{"formula": "Rh(111) (clean surface)", "case": "surface Rh atom (bonded to 9 Rh, and to Cl of the adsorbate; level with the adsorbate-free surface's top heavy atom; one of 6 alike) beside reacted SOCl2 (split into OS (on Rh) and 2 × Cl (on Rh)), coverage 1.01 × 10¹⁴ cm⁻²", "xc": "PBEsol ΔSCF on r²SCAN+rVV10 geometries", "remark": "other products may be lower", "core-level Rh 3d5/2 binding energy (from the Fermi level, calibrated to one measured line) [eV]": 306.86, "core-level Rh 3d5/2 binding-energy shift (relative to the substrate's own line) [eV]": -0.36}